Compound & Space group & Method & Result \\
\hline
monoclinic silver bismuth gold selenide (AgBiAuSe$_3$) & #11 & r2SCAN+rVV10 & imaginary part of the interband dielectric function at 0.5 eV 15; imaginary part of the interband dielectric function at 0.75 eV 10; imaginary part of the interband dielectric function at 1 eV 10; imaginary part of the interband dielectric function at 1.25 eV 9.9; imaginary part of the interband dielectric function at 1.5 eV 8.3; imaginary part of the interband dielectric function at 2 eV 9.1 \\
Ti2VNi & P4/mmm & r²SCAN & Bader volume averaged over Ti sites 11.4 Å^3; Bader volume averaged over V sites 16.8 Å^3; Bader volume averaged over Ni sites 17.9 Å^3 \\
orthorhombic hafnium rhodium silicide (Hf$_3$Rh$_2$Si$_3$) & #63 & r²SCAN & worst-axis resistivity scaling figure of merit ρ$_0$ × λ 20.8 ×10⁻¹⁶ Ω m² \\
usovite-type Ba$_2$CaMnFe$_2$F$_{14}$ & - & r2SCAN+U & density of states effective mass for electrons 24 m0; effective density of states for electrons at room temperature 3e+21 cm^-3; energy difference from the first conduction band to the next with the same spin 0.00 eV; energy offset to the CBM of the other spin channel 3.31 eV; density of states effective mass of holes 15 m0; effective valence band density of states (300 K) 1.4e+21 cm^-3 \\